Simulation summary

Compound & Space group & Case & Functional & Remark & Result \\
\hline
one Bi atom on free-standing pristine monolayer 1T-ZrS2 & - & - & r2SCAN+rVV10 & this method missed its lab check; may not be converged & E$_{bind}$ at the most favourable binding site, free-atom reference, positive when bound 0.51 eV \\
α-AlF$_3$(01$\bar{1}$2) with one extra AlF$_3$ formula unit & - & ligand transfer F* + AlCl(CH3)2 → CH3* + AlFCl(CH3), which hands CH3 to the added Al atom (originally bonded to 5 F; already with 1 CH3 in place of as many F), 1.92 nm² cell & r2SCAN+rVV10 & - & zero-point energy correction to the pre-reaction adsorption energy 0.04 eV; zero-point energy correction to the reaction energy, from separated reactants to separated products -0.01 eV \\
single Mo atom adsorbed at the B step edge (triangular microfacet) of Ir(111) & - & - & DFT (PBEsol) & the same calculation in r2SCAN+rVV10 missed its lab check on barriers; the adatom is metastable, as it's lower once it enters or rearranges the surface & barrier for adatom descent by rolling over the step edge, from the upper-edge site 0.663 eV; ES barrier for descent by hopping, E$_{saddle}$(step) − E$_{saddle}$(terrace) 0.219 eV \\
reaction W((CH3)3CN)2(N(CH3)2)2(g) + 2 Zn(C2H5)2(g) → W(s) + 2 Zn(g) + 2 CH3C(CH2)CH3(g) + 4 C2H4(g) + 4 HCN(g) + 7 H2(g) & - & - & ωB97M-V with measured sublimation enthalpies & this method missed its lab check & ΔH(298 K) of reaction 11.00 eV \\
hexagonal La$_2$O$_3$(0001) with 1.7 HCl nm⁻² adsorbed on the initially clean surface & - & removal of one surface atom as H2O(g), 1.20 nm² cell & RPBE//r2SCAN+rVV10 & not checked against measurements; an upper bound & ΔE$_{removal}$ at the most favorable site found, with any ligands drawn from the surface 0.86 eV \\
m-HfO$_2$ & - & Lu$_{\mathrm{Hf}}$-V$_{\mathrm{O}}$ associate, on the O site with 3 Hf neighbours at a mean 2.08 Å, net spin 1 μB at charge 0 and 0 μB at charge -1 & HISS & - & offset ΔQ of the potential energy curve minima for charge states 0 and -1 3.05 amu^½ Å; maximum ionic displacement between the 0 and -1 charge states 0.14 Å \\
initially bare Cu(111), then modified (added Cl: 13.7 per nm²) & - & recoil ejection of Cu from the surface, kick along the outward normal to the Cu atom, which has 4 Cu-Cl bonds to the surface and lies 1.10 Å below the highest atom, 0.66 nm² cell at 0 K & RPBE on r2SCAN geometries & the same calculation in r2SCAN missed its lab check on differences between elements' cohesive energies & neutral Cu removal energy at frozen geometry 3.97 eV \\
β-Si3N4(0001) with 6.0 NH2 and 6.0 NH per nm² & - & reaction Ta-N-H* + AlCl3 → Ta-N-AlCl2* + HCl (next cycle's ligand exchange; following N-H* + TaCl5 → N-TaCl4* + HCl and then N-TaCl4* + NH3 → N-TaCl3(NH2)* + HCl and then N-TaCl3(NH2)* + NH3 → N-TaCl2(NH2)2* + HCl and then N-TaCl2(NH2)2* + NH3 → N-TaCl(NH2)3* + HCl and then N-TaCl(NH2)3* + NH3 → N-Ta(NH2)4* + HCl; the grafted Ta is bonded to one NH of the surface), 1.50 nm² cell & r2SCAN+rVV10 & this method missed its lab check on barriers; a higher saddle may lie on the way; a lower path may exist & barrier height above an intermediate 1.37 eV; E(TS) − E(separated reactants) -1.60 eV; activation barrier for the reverse reaction, starting from the adsorbed products 1.03 eV \\
NbN & No. 187 & Cl$_{\mathrm{i}}$ diffusion, at rest Cl takes a site of N and pushes that atom out & DFT (r2SCAN) & not checked against measurements; the small cell strains the interstitial, raising its energy; the small cell strains the saddle, raising its energy; a lower path may have been missed; reaching this path from the most stable site may cost more & classical energy barrier to three-dimensional migration (no ZPE) 4.21 eV; migration energy for three-dimensional diffusion including zero-point energy 4.20 eV \\
amorphous W48N12O40 & - & melt-quenched, atoms at rest & LDA + Kubo-Greenwood on PBEsol geometries & the same calculation in r2SCAN missed its lab check on glasses; the true value may be far higher, owing to localization; a learned potential made the glass & zero-temperature resistivity 404 μΩ·cm \\
P_Si–H complex near the Si(001)/HfO$_2$ interface & - & 3.1 Å into the Si from interface 1, the upper (001) face of Si against HfO2 & DFT (r2SCAN) & one site in one model; shallow levels aren't counted; its depth differs with its charge & stable charge state throughout the Si band gap 2 e \\
In-Ga-Zn oxide (amorphous, 1:4:1 metal atomic ratio) & - & In atom (bonded to 5 O; to 4 O without the defect; 3.35 Å from the defect) at an O vacancy with one H 3.1 Å away (charge -1; as H on metal; the missing O was bonded to 3 Ga; the metals nearest to the vacant site are Ga at 1.6 Å, Ga at 2.3 Å, Ga at 2.6 Å, Ga at 3.0 Å and Zn at 3.2 Å) & HSE06 on r2SCAN geometries & such values missed their lab check, which had only other elements; a learned potential made the glass; it may ionize in a larger cell; metals trap two of the electrons, and in HSE06 such forms are almost never as stable as charge +1; includes a lasting rearrangement of the glass & indium-115 quadrupolar coupling C_Q -142 MHz \\